Relaxed structures from a DFT study of these cases:
- MoO2Cl2 adsorbed on a full inhibitor layer of butanoic acid (bound by nPrCOOH → C4H7O2* + ½ H2; 5.6 per nm²) on bare TiN(100)
- the reaction [C4H7O2]* + MoO2Cl2 → Cl* + [C4H7O2]MoO2Cl* at a full inhibitor layer of butanoic acid (bound by nPrCOOH → C4H7O2* + ½ H2; 5.6 per nm²) on bare TiN(100)
- the reaction MoO2Cl2 → MoO2Cl* + Cl* at a full inhibitor layer of butanoic acid (bound by nPrCOOH → C4H7O2* + ½ H2; 5.6 per nm²) on bare TiN(100)
- MoO2Cl2 adsorbed on a full inhibitor layer of butanoic acid (bound by nPrCOOH → C4H7O2* + ½ H2; 5.6 per nm²), less one molecule per cell, on bare TiN(100)
- the reaction MoO2Cl2 → MoO2Cl2* (between the inhibitors) at a full inhibitor layer of butanoic acid (bound by nPrCOOH → C4H7O2* + ½ H2; 5.6 per nm²), less one molecule per cell, on bare TiN(100)
- the reaction [C4H7O2]* + MoO2Cl2 → Cl* + [C4H7O2]MoO2Cl* at a full inhibitor layer of butanoic acid (bound by nPrCOOH → C4H7O2* + ½ H2; 5.6 per nm²), less one molecule per cell, on bare TiN(100)

They can include metastable forms and reference structures, such as a clean host or a free molecule. Learned potentials proposed many of the starting structures, and made any amorphous part.

A slab (C40H70N80O20Ti80), relaxed in r2SCAN+rVV10 with the first 80 atoms held:
290
Lattice="13.3585 0 0 0 13.3585 0 0 0 27.5" pbc="T T F"
N 0 0 6
N 6.679 0 6
Ti 4.676 0.668 6
Ti 11.355 0.668 6
N 2.672 1.336 6
N 9.351 1.336 6
Ti 0.668 2.004 6
Ti 7.347 2.004 6
N 5.343 2.672 6
N 12.023 2.672 6
Ti 3.34 3.34 6
Ti 10.019 3.34 6
N 1.336 4.008 6
N 8.015 4.008 6
Ti 6.011 4.676 6
Ti 12.691 4.676 6
N 4.008 5.343 6
N 10.687 5.343 6
Ti 2.004 6.011 6
Ti 8.683 6.011 6
N 0 6.679 6
N 6.679 6.679 6
Ti 4.676 7.347 6
Ti 11.355 7.347 6
N 2.672 8.015 6
N 9.351 8.015 6
Ti 0.668 8.683 6
Ti 7.347 8.683 6
N 5.343 9.351 6
N 12.023 9.351 6
Ti 3.34 10.019 6
Ti 10.019 10.019 6
N 1.336 10.687 6
N 8.015 10.687 6
Ti 6.011 11.355 6
Ti 12.691 11.355 6
N 4.008 12.023 6
N 10.687 12.023 6
Ti 2.004 12.691 6
Ti 8.683 12.691 6
Ti 0 0 8.112
Ti 6.679 0 8.112
N 4.676 0.668 8.112
N 11.355 0.668 8.112
Ti 2.672 1.336 8.112
Ti 9.351 1.336 8.112
N 0.668 2.004 8.112
N 7.347 2.004 8.112
Ti 5.343 2.672 8.112
Ti 12.023 2.672 8.112
N 3.34 3.34 8.112
N 10.019 3.34 8.112
Ti 1.336 4.008 8.112
Ti 8.015 4.008 8.112
N 6.011 4.676 8.112
N 12.691 4.676 8.112
Ti 4.008 5.343 8.112
Ti 10.687 5.343 8.112
N 2.004 6.011 8.112
N 8.683 6.011 8.112
Ti 0 6.679 8.112
Ti 6.679 6.679 8.112
N 4.676 7.347 8.112
N 11.355 7.347 8.112
Ti 2.672 8.015 8.112
Ti 9.351 8.015 8.112
N 0.668 8.683 8.112
N 7.347 8.683 8.112
Ti 5.343 9.351 8.112
Ti 12.023 9.351 8.112
N 3.34 10.019 8.112
N 10.019 10.019 8.112
Ti 1.336 10.687 8.112
Ti 8.015 10.687 8.112
N 6.011 11.355 8.112
N 12.691 11.355 8.112
Ti 4.008 12.023 8.112
Ti 10.687 12.023 8.112
N 2.004 12.691 8.112
N 8.683 12.691 8.112
Ti 4.674 0.664 10.223
Ti 11.355 0.672 10.227
Ti 0.669 2.01 10.231
Ti 7.339 1.994 10.222
Ti 3.34 3.339 10.216
Ti 10.018 3.34 10.217
Ti 6.012 4.667 10.232
Ti 12.699 4.684 10.221
N 4.009 5.342 10.248
Ti 2.004 6.016 10.219
Ti 8.683 6.008 10.229
Ti 4.688 7.339 10.22
Ti 11.346 7.353 10.229
N 2.675 8.015 10.247
Ti 0.666 8.69 10.222
Ti 7.354 8.685 10.232
Ti 3.34 10.018 10.207
Ti 6.013 11.347 10.225
Ti 12.684 11.353 10.232
N 4.004 12.023 10.246
Ti 1.992 12.699 10.217
Ti 8.692 12.684 10.23
N 13.354 0.005 10.256
N 2.67 1.338 10.251
N 9.349 1.335 10.253
N 5.342 2.668 10.261
N 12.026 2.677 10.253
N 1.338 4.011 10.258
N 8.012 4.002 10.255
N 10.689 5.344 10.253
N 6.684 6.675 10.258
N 13.357 6.688 10.252
N 9.349 8.016 10.27
N 5.345 9.346 10.255
N 12.019 9.352 10.265
Ti 10.018 10.018 10.253
N 1.334 10.692 10.252
N 8.018 10.687 10.267
N 10.689 12.022 10.267
N 6.68 13.35 10.253
N 3.341 3.34 12.243
N 10.019 3.341 12.244
N 3.34 10.019 12.236
N 4.68 0.633 12.282
N 11.343 0.704 12.297
N 7.315 1.98 12.288
N 12.723 4.699 12.287
N 1.995 6.046 12.284
N 8.696 5.975 12.293
N 4.694 7.317 12.282
N 11.331 7.335 12.292
Ti 2.675 8.026 12.348
N 0.698 8.703 12.298
N 7.335 8.701 12.302
N 5.977 11.334 12.289
N 12.707 11.334 12.298
Ti 3.994 12.015 12.345
N 1.988 12.719 12.28
N 8.706 12.703 12.306
Ti 13.356 0.024 12.37
Ti 2.661 1.344 12.361
Ti 9.349 1.343 12.357
N 0.67 2.018 12.362
Ti 5.332 2.654 12.377
Ti 12.031 2.687 12.359
Ti 1.344 4.029 12.371
Ti 8.005 3.989 12.365
N 6.009 4.66 12.359
Ti 4.015 5.341 12.352
Ti 10.689 5.335 12.357
Ti 0.013 6.698 12.359
Ti 6.686 6.663 12.37
Ti 9.336 8.017 12.396
Ti 5.337 9.345 12.36
Ti 12.025 9.342 12.385
N 10.017 10.019 12.391
Ti 1.34 10.693 12.356
Ti 8.019 10.695 12.39
Ti 10.7 12.031 12.388
Ti 6.674 13.341 12.36
O 3.713 5.18 14.345
O 2.998 1.448 14.352
O 9.155 1.658 14.358
O 5.045 2.37 14.435
O 11.905 3.03 14.377
O 8.151 3.667 14.388
O 1.687 4.209 14.414
O 10.89 5.037 14.38
O 7.03 6.743 14.386
O 13.215 6.993 14.371
O 9.04 7.745 14.418
O 3.022 8.103 14.357
O 12.192 8.995 14.413
O 5.04 9.087 14.4
O 1.662 10.864 14.381
O 7.743 10.995 14.405
O 3.678 11.857 14.372
O 11.078 12.195 14.402
O 6.719 12.997 14.379
O 13.08 13.214 14.374
C 4.083 1.732 14.947
C 11.477 4.069 14.95
C 4.127 8.378 14.913
C 7.079 11.922 14.949
C 8.623 2.638 14.953
C 2.734 4.656 14.957
C 8.111 7.075 14.957
C 12.659 7.96 14.969
C 2.655 11.391 14.955
C 12.128 12.62 14.96
H 4.829 6.765 15.979
H 4.378 0.105 16.137
H 9.076 5.744 16.191
C 4.372 7.728 16.245
C 4.183 1.165 16.335
C 8.344 6.546 16.349
H 5.738 11.073 16.279
C 11.704 4.194 16.431
C 6.622 11.717 16.367
C 12.301 12.386 16.438
C 8.568 2.584 16.459
C 2.902 4.565 16.452
H 12.546 4.888 16.529
C 12.502 7.823 16.46
H 11.075 10.636 16.453
C 2.614 11.497 16.459
H 8.054 0.521 16.638
H 9.758 0.813 16.589
H 3.934 4.24 16.618
H 0.61 6.274 16.645
H 11.625 7.178 16.595
H 13.284 11.924 16.552
H 1.848 2.717 16.706
H 7.426 6.071 16.7
H 3.402 7.498 16.689
H 6.216 8.679 16.742
H 2.065 12.42 16.684
H 3.186 1.196 16.778
H 12.907 2.455 16.768
H 7.602 2.988 16.768
H 9.309 3.296 16.837
H 2.862 5.586 16.839
H 0.95 10.176 16.79
H 3.631 11.647 16.827
H 6.288 12.674 16.765
H 12.377 0.008 16.923
H 6.215 1.493 16.881
H 11.202 2.174 16.935
H 10.85 4.722 16.866
H 9.683 8.134 16.897
H 12.247 8.795 16.888
H 2.509 9.409 16.871
H 7.925 10.099 16.862
C 8.827 1.193 17.015
H 1.206 7.859 17.038
H 10.275 12.084 16.978
H 0.922 4.13 17.107
C 11.212 11.536 17.058
C 11.989 2.894 17.162
C 1.915 3.691 17.194
C 0.344 7.2 17.159
C 5.258 8.47 17.221
C 1.97 10.313 17.158
H 8.567 11.666 17.236
C 5.227 1.697 17.292
C 7.656 11.071 17.272
H 5.154 2.784 17.383
C 8.888 7.546 17.363
H 4.81 9.442 17.454
H 8.1 8.252 17.632
H 5.867 6.687 18.294
H 10.209 6.178 18.415
C 8.878 1.154 18.534
C 5.442 7.672 18.505
C 11.488 11.18 18.51
C 0.076 6.95 18.635
C 9.386 6.864 18.629
H 12.407 10.595 18.608
H 5.236 13.321 18.601
C 5.07 1.041 18.661
C 12.082 3.113 18.666
C 2.294 3.555 18.662
C 1.991 10.472 18.67
C 7.191 10.968 18.718
H 3.328 3.222 18.771
H 12.634 6.218 18.772
H 6.218 10.479 18.799
H 9.061 0.141 18.898
H 9.675 1.793 18.918
H 12.884 3.809 18.918
H 10.673 10.587 18.933
H 7.939 1.501 18.972
H 4.482 7.514 19.005
H 3.016 10.576 19.039
H 1.439 11.364 18.98
H 4.061 1.187 19.051
H 11.153 3.537 19.058
H 8.589 6.284 19.103
H 0.964 6.574 19.148
H 13.122 7.868 19.139
H 11.603 12.075 19.128
H 12.271 2.179 19.199
H 1.656 2.839 19.183
H 2.209 4.514 19.179
H 6.106 8.177 19.21
H 1.543 9.611 19.171
H 7.096 11.959 19.168
H 7.901 10.399 19.323
H 5.77 1.445 19.393
H 9.747 7.592 19.359

A slab (C36Cl2H63MoN80O20Ti80), relaxed in r2SCAN+rVV10 with the first 80 atoms held:
282
Lattice="13.3585 0 0 0 13.3585 0 0 0 30" pbc="T T F"
N 0 0 6
N 6.679 0 6
Ti 4.676 0.668 6
Ti 11.355 0.668 6
N 2.672 1.336 6
N 9.351 1.336 6
Ti 0.668 2.004 6
Ti 7.347 2.004 6
N 5.343 2.672 6
N 12.023 2.672 6
Ti 3.34 3.34 6
Ti 10.019 3.34 6
N 1.336 4.008 6
N 8.015 4.008 6
Ti 6.011 4.676 6
Ti 12.691 4.676 6
N 4.008 5.343 6
N 10.687 5.343 6
Ti 2.004 6.011 6
Ti 8.683 6.011 6
N 0 6.679 6
N 6.679 6.679 6
Ti 4.676 7.347 6
Ti 11.355 7.347 6
N 2.672 8.015 6
N 9.351 8.015 6
Ti 0.668 8.683 6
Ti 7.347 8.683 6
N 5.343 9.351 6
N 12.023 9.351 6
Ti 3.34 10.019 6
Ti 10.019 10.019 6
N 1.336 10.687 6
N 8.015 10.687 6
Ti 6.011 11.355 6
Ti 12.691 11.355 6
N 4.008 12.023 6
N 10.687 12.023 6
Ti 2.004 12.691 6
Ti 8.683 12.691 6
Ti 0 0 8.112
Ti 6.679 0 8.112
N 4.676 0.668 8.112
N 11.355 0.668 8.112
Ti 2.672 1.336 8.112
Ti 9.351 1.336 8.112
N 0.668 2.004 8.112
N 7.347 2.004 8.112
Ti 5.343 2.672 8.112
Ti 12.023 2.672 8.112
N 3.34 3.34 8.112
N 10.019 3.34 8.112
Ti 1.336 4.008 8.112
Ti 8.015 4.008 8.112
N 6.011 4.676 8.112
N 12.691 4.676 8.112
Ti 4.008 5.343 8.112
Ti 10.687 5.343 8.112
N 2.004 6.011 8.112
N 8.683 6.011 8.112
Ti 0 6.679 8.112
Ti 6.679 6.679 8.112
N 4.676 7.347 8.112
N 11.355 7.347 8.112
Ti 2.672 8.015 8.112
Ti 9.351 8.015 8.112
N 0.668 8.683 8.112
N 7.347 8.683 8.112
Ti 5.343 9.351 8.112
Ti 12.023 9.351 8.112
N 3.34 10.019 8.112
N 10.019 10.019 8.112
Ti 1.336 10.687 8.112
Ti 8.015 10.687 8.112
N 6.011 11.355 8.112
N 12.691 11.355 8.112
Ti 4.008 12.023 8.112
Ti 10.687 12.023 8.112
N 2.004 12.691 8.112
N 8.683 12.691 8.112
Ti 4.685 0.685 10.216
Ti 11.363 0.674 10.232
Ti 0.669 2.004 10.233
Ti 7.341 1.996 10.223
Ti 3.335 3.334 10.224
Ti 10.017 3.34 10.221
Ti 6.01 4.67 10.237
Ti 12.7 4.687 10.227
Ti 2.009 6.025 10.23
Ti 8.686 6.007 10.231
Ti 4.687 7.338 10.225
Ti 11.347 7.348 10.227
Ti 0.659 8.668 10.216
Ti 7.344 8.68 10.23
Ti 3.352 9.992 10.2
Ti 10.012 10.016 10.237
N 1.334 10.691 10.229
Ti 6.034 11.346 10.212
Ti 12.666 11.361 10.217
N 4.004 12.024 10.226
Ti 1.981 12.724 10.22
Ti 8.694 12.695 10.227
N 13.351 0.004 10.265
N 2.672 1.339 10.259
N 9.35 1.338 10.261
N 5.342 2.675 10.257
N 12.027 2.678 10.256
N 1.339 4.012 10.26
N 8.011 4.003 10.258
N 4.008 5.341 10.26
N 10.69 5.341 10.265
N 6.684 6.674 10.267
N 13.357 6.682 10.259
N 2.676 8.013 10.253
N 9.347 8.014 10.265
N 5.347 9.346 10.25
N 12.018 9.351 10.256
N 8.022 10.687 10.258
N 10.683 12.025 10.259
N 6.682 13.352 10.258
N 10.021 3.34 12.248
Ti 1.336 10.693 12.199
Ti 3.997 12.023 12.194
N 4.684 0.628 12.281
N 11.346 0.701 12.305
N 7.315 1.978 12.291
N 3.338 3.336 12.253
N 12.724 4.699 12.28
N 8.701 5.975 12.292
N 1.995 6.055 12.298
N 4.691 7.33 12.309
N 11.332 7.337 12.288
N 0.695 8.709 12.29
N 7.334 8.706 12.299
N 3.324 10.052 12.272
N 5.978 11.341 12.273
N 12.705 11.33 12.287
N 8.7 12.708 12.307
Ti 2.664 1.328 12.381
Ti 9.343 1.348 12.379
N 0.675 2.005 12.36
Ti 5.329 2.649 12.372
Ti 12.031 2.668 12.364
Ti 1.344 4.025 12.375
Ti 8 3.997 12.374
N 6.009 4.666 12.366
Ti 4.015 5.342 12.374
Ti 10.695 5.323 12.389
Ti 0.011 6.719 12.38
Ti 6.687 6.678 12.391
Ti 2.69 8.031 12.365
Ti 9.347 8.017 12.389
Ti 5.335 9.349 12.357
Ti 12.018 9.355 12.369
N 10.016 10.019 12.36
Ti 8.015 10.692 12.374
Ti 10.693 12.033 12.376
N 2.005 12.681 12.362
Ti 6.68 13.333 12.379
Ti -0.001 13.357 12.4
O 3.038 1.395 14.386
O 9.17 1.695 14.389
O 5.035 2.421 14.387
O 11.959 3 14.351
O 8.167 3.702 14.369
O 1.636 4.239 14.379
O 10.971 5.009 14.41
O 3.655 5.22 14.373
O 7.072 6.813 14.377
O 13.15 7.038 14.401
O 9.091 7.785 14.387
O 2.953 8.32 14.4
O 12.16 9.054 14.375
O 4.964 9.33 14.382
O 7.794 10.977 14.369
O 11.012 12.174 14.373
O 6.711 12.943 14.411
O 13.054 13.104 14.41
C 11.657 4.078 14.94
C 3.876 8.997 14.942
C 4.093 1.804 14.96
C 8.713 2.724 14.965
C 2.615 4.804 14.956
C 8.137 7.174 14.959
C 12.555 8.005 14.968
C 7.158 11.889 14.966
C 12.057 12.555 14.972
H 1.947 10.735 15.547
H 3.489 11.577 15.485
C 2.873 10.914 16.108
H 12.943 5.066 16.208
H 0.29 2.709 16.324
C 12.19 4.277 16.329
C 3.609 9.576 16.303
C 4.217 1.5 16.428
C 2.509 4.991 16.443
H 6.816 5.297 16.369
H 9.182 6.154 16.448
C 8.307 6.817 16.408
H 6.853 9.563 16.442
C 6.891 11.702 16.437
H 4.092 0.415 16.524
H 6.342 1.495 16.506
C 8.856 2.851 16.457
C 12.349 7.931 16.451
H 10.769 10.674 16.454
C 12.145 12.304 16.452
H 9.559 3.677 16.622
H 1.588 5.561 16.615
H 3.875 6.623 16.572
H 13.063 11.723 16.609
H 5.814 11.85 16.585
H 10.2 1.202 16.664
H 12.046 6.917 16.714
H 1.111 7.716 16.745
H 11.549 8.615 16.74
H 4.552 9.74 16.826
H 8.419 10.246 16.8
H 3.344 1.928 16.934
H 12.093 2.228 16.949
H 5.626 3.029 16.946
H 7.905 3.218 16.85
H 2.318 4.007 16.885
H 4.593 5.076 16.911
H 6.235 6.839 16.941
H 2.985 8.898 16.887
H 10.052 12.194 16.915
H 12.33 13.265 16.947
C 12.821 3.043 16.957
H 11.414 4.709 16.968
C 7.081 6.147 17.004
H 8.603 7.716 16.959
H 0.515 9.345 17.002
C 7.35 10.365 16.998
C 10.947 11.578 17.042
H 7.367 12.535 16.969
H 8.553 0.834 17.104
C 5.518 1.947 17.065
C 3.697 5.675 17.087
C 9.325 1.605 17.182
C 0.288 8.289 17.185
H 2.034 12.539 17.271
C 2.556 11.594 17.431
H 3.47 11.802 17.995
H 1.924 10.959 18.057
C 13.286 3.3 18.386
H 0.648 4.121 18.432
C 7.29 5.705 18.442
C 5.593 1.563 18.535
H 8.163 5.053 18.534
C 7.074 10.244 18.489
C 11.156 11.236 18.509
C 9.647 1.889 18.643
C 3.491 5.905 18.576
H 12.064 10.641 18.644
H 5.531 0.478 18.664
H 10.418 2.657 18.73
C 0.182 8.016 18.675
H 6.004 10.319 18.708
H 0.404 2.414 18.81
H 6.426 5.156 18.824
H 2.591 6.496 18.763
H 0.042 6.948 18.865
H 7.434 9.293 18.884
H 10.324 10.657 18.912
H 6.527 1.898 18.989
H 12.451 3.578 19.03
H 4.336 6.436 19.018
H 7.577 11.039 19.048
H 4.772 2.008 19.104
H 3.377 4.959 19.113
O 10.754 5.501 19.108
H 7.447 6.562 19.101
H 12.687 8.539 19.111
H 11.27 12.138 19.116
H 10 0.993 19.156
H 8.77 2.257 19.181
H 1.076 8.337 19.214
O 9.796 8.059 19.699
Mo 10.333 6.587 20.346
Cl 8.758 5.667 21.703
Cl 12.105 6.922 21.729

A slab (C36Cl2H63MoN80O20Ti80), relaxed in r2SCAN+rVV10 with the first 80 atoms held:
282
Lattice="13.3585 0 0 0 13.3585 0 0 0 30" pbc="T T F"
N 0 0 6
N 6.679 0 6
Ti 4.676 0.668 6
Ti 11.355 0.668 6
N 2.672 1.336 6
N 9.351 1.336 6
Ti 0.668 2.004 6
Ti 7.347 2.004 6
N 5.343 2.672 6
N 12.023 2.672 6
Ti 3.34 3.34 6
Ti 10.019 3.34 6
N 1.336 4.008 6
N 8.015 4.008 6
Ti 6.011 4.676 6
Ti 12.691 4.676 6
N 4.008 5.343 6
N 10.687 5.343 6
Ti 2.004 6.011 6
Ti 8.683 6.011 6
N 0 6.679 6
N 6.679 6.679 6
Ti 4.676 7.347 6
Ti 11.355 7.347 6
N 2.672 8.015 6
N 9.351 8.015 6
Ti 0.668 8.683 6
Ti 7.347 8.683 6
N 5.343 9.351 6
N 12.023 9.351 6
Ti 3.34 10.019 6
Ti 10.019 10.019 6
N 1.336 10.687 6
N 8.015 10.687 6
Ti 6.011 11.355 6
Ti 12.691 11.355 6
N 4.008 12.023 6
N 10.687 12.023 6
Ti 2.004 12.691 6
Ti 8.683 12.691 6
Ti 0 0 8.112
Ti 6.679 0 8.112
N 4.676 0.668 8.112
N 11.355 0.668 8.112
Ti 2.672 1.336 8.112
Ti 9.351 1.336 8.112
N 0.668 2.004 8.112
N 7.347 2.004 8.112
Ti 5.343 2.672 8.112
Ti 12.023 2.672 8.112
N 3.34 3.34 8.112
N 10.019 3.34 8.112
Ti 1.336 4.008 8.112
Ti 8.015 4.008 8.112
N 6.011 4.676 8.112
N 12.691 4.676 8.112
Ti 4.008 5.343 8.112
Ti 10.687 5.343 8.112
N 2.004 6.011 8.112
N 8.683 6.011 8.112
Ti 0 6.679 8.112
Ti 6.679 6.679 8.112
N 4.676 7.347 8.112
N 11.355 7.347 8.112
Ti 2.672 8.015 8.112
Ti 9.351 8.015 8.112
N 0.668 8.683 8.112
N 7.347 8.683 8.112
Ti 5.343 9.351 8.112
Ti 12.023 9.351 8.112
N 3.34 10.019 8.112
N 10.019 10.019 8.112
Ti 1.336 10.687 8.112
Ti 8.015 10.687 8.112
N 6.011 11.355 8.112
N 12.691 11.355 8.112
Ti 4.008 12.023 8.112
Ti 10.687 12.023 8.112
N 2.004 12.691 8.112
N 8.683 12.691 8.112
Ti 4.685 0.685 10.216
Ti 11.362 0.673 10.231
Ti 0.67 2.005 10.232
Ti 7.341 1.996 10.223
Ti 3.335 3.334 10.224
Ti 10.017 3.339 10.221
Ti 6.009 4.67 10.238
Ti 12.699 4.687 10.226
Ti 2.009 6.024 10.231
Ti 8.685 6.007 10.231
Ti 4.687 7.338 10.226
Ti 11.347 7.348 10.227
Ti 0.659 8.668 10.217
Ti 7.343 8.68 10.231
Ti 3.352 9.991 10.2
Ti 10.012 10.016 10.237
N 1.333 10.691 10.228
Ti 6.034 11.346 10.213
Ti 12.665 11.36 10.217
N 4.004 12.023 10.225
Ti 1.981 12.724 10.22
Ti 8.693 12.695 10.227
N 13.351 0.003 10.263
N 2.671 1.34 10.258
N 9.35 1.337 10.261
N 5.343 2.676 10.257
N 12.027 2.677 10.255
N 1.338 4.012 10.259
N 8.011 4.004 10.257
N 4.008 5.341 10.26
N 10.69 5.342 10.264
N 6.684 6.674 10.267
N 13.357 6.682 10.259
N 2.676 8.012 10.252
N 9.347 8.014 10.265
N 5.347 9.346 10.25
N 12.018 9.351 10.255
N 8.022 10.686 10.258
N 10.682 12.025 10.259
N 6.682 13.352 10.257
N 10.02 3.34 12.247
Ti 1.336 10.693 12.198
Ti 3.997 12.024 12.193
N 4.684 0.627 12.281
N 11.345 0.7 12.305
N 7.315 1.978 12.292
N 3.338 3.336 12.253
N 12.724 4.698 12.28
N 8.701 5.975 12.294
N 1.994 6.055 12.3
N 4.691 7.329 12.31
N 11.333 7.337 12.29
N 0.695 8.709 12.291
N 7.333 8.705 12.301
N 3.324 10.052 12.274
N 5.977 11.341 12.274
N 12.706 11.329 12.287
N 8.7 12.708 12.308
Ti 0.001 0 12.396
Ti 2.663 1.328 12.38
Ti 9.341 1.348 12.379
N 0.675 2.005 12.36
Ti 5.33 2.649 12.373
Ti 12.031 2.666 12.362
Ti 1.344 4.025 12.374
Ti 7.999 3.997 12.374
N 6.008 4.666 12.368
Ti 4.014 5.342 12.374
Ti 10.695 5.323 12.388
Ti 0.01 6.719 12.382
Ti 6.686 6.677 12.392
Ti 2.689 8.031 12.365
Ti 9.346 8.016 12.391
Ti 5.333 9.349 12.359
Ti 12.018 9.354 12.369
N 10.016 10.019 12.363
Ti 8.016 10.691 12.373
Ti 10.693 12.033 12.375
N 2.005 12.681 12.361
Ti 6.68 13.333 12.377
O 3.037 1.394 14.385
O 9.171 1.697 14.391
O 5.033 2.422 14.387
O 11.96 2.994 14.35
O 8.169 3.705 14.37
O 1.637 4.238 14.378
O 10.974 5.005 14.406
O 3.656 5.221 14.376
O 7.067 6.81 14.383
O 13.15 7.043 14.406
O 9.087 7.783 14.391
O 2.952 8.313 14.402
O 12.162 9.06 14.377
O 4.962 9.325 14.386
O 7.794 10.978 14.371
O 11.015 12.174 14.374
O 6.709 12.944 14.412
O 13.058 13.105 14.407
C 11.663 4.076 14.934
C 3.881 8.978 14.949
C 4.09 1.807 14.96
C 8.716 2.728 14.966
C 2.614 4.806 14.956
C 8.132 7.173 14.964
C 12.552 8.008 14.971
C 7.157 11.89 14.965
C 12.061 12.558 14.97
H 1.961 10.705 15.635
H 3.505 11.54 15.561
H 12.949 5.075 16.19
C 2.898 10.867 16.181
H 0.315 2.728 16.337
C 12.201 4.284 16.318
C 3.629 9.521 16.328
C 4.211 1.512 16.431
C 2.497 5.003 16.441
H 6.769 5.348 16.402
H 9.165 6.136 16.449
C 8.307 6.819 16.414
H 6.84 9.563 16.425
C 6.886 11.702 16.436
H 4.058 0.432 16.54
H 6.337 1.466 16.5
C 8.861 2.858 16.457
C 12.325 7.928 16.452
H 10.774 10.682 16.467
C 12.149 12.315 16.452
H 9.56 3.687 16.622
H 1.592 5.603 16.596
H 3.908 6.597 16.588
H 13.065 11.734 16.615
H 5.81 11.855 16.583
H 10.214 1.217 16.668
H 12.019 6.913 16.706
H 11.516 8.607 16.727
H 1.084 7.739 16.778
H 4.579 9.666 16.845
H 8.405 10.237 16.799
H 3.351 1.97 16.934
H 5.651 3.016 16.931
H 7.908 3.22 16.85
H 2.269 4.028 16.885
H 4.576 5.032 16.946
H 3.009 8.829 16.899
H 10.053 12.211 16.893
H 12.332 13.279 16.94
H 12.117 2.237 16.952
C 12.836 3.06 16.959
H 11.425 4.719 16.952
C 7.075 6.185 17.036
H 6.248 6.902 16.997
H 8.633 7.716 16.952
C 7.336 10.359 16.99
C 10.946 11.597 17.041
H 7.367 12.529 16.971
H 8.568 0.838 17.098
C 5.524 1.936 17.06
C 3.694 5.656 17.102
H 0.46 9.352 17.062
C 9.335 1.614 17.182
C 0.245 8.289 17.216
H 2.085 12.465 17.398
C 2.612 11.518 17.526
H 3.538 11.717 18.071
H 1.996 10.869 18.153
C 13.284 3.339 18.389
H 0.614 4.186 18.438
C 5.597 1.564 18.532
H 8.131 5.01 18.522
C 7.302 5.719 18.464
C 7.046 10.228 18.478
C 11.138 11.283 18.517
C 9.646 1.895 18.645
C 3.463 5.895 18.587
H 5.513 0.482 18.67
H 10.435 2.645 18.736
C 0.123 7.975 18.699
H 5.978 10.33 18.691
H 12.019 10.655 18.674
H 0.43 2.474 18.825
O 10.672 5.692 18.802
H 2.571 6.504 18.755
H 6.416 5.226 18.871
H 0.006 6.901 18.857
H 7.37 9.26 18.864
H 10.279 10.751 18.929
H 6.54 1.882 18.979
H 12.437 3.588 19.029
H 4.309 6.409 19.045
H 4.789 2.031 19.1
H 3.317 4.953 19.123
H 7.541 6.557 19.126
H 12.609 8.466 19.137
H 7.566 11.001 19.052
H 11.28 12.194 19.103
H 9.974 0.994 19.166
H 8.774 2.288 19.174
H 1.003 8.302 19.257
Mo 10.436 6.063 20.446
Cl 9.823 8.253 20.649
O 9.271 5.053 21.132
Cl 12.401 5.832 21.567
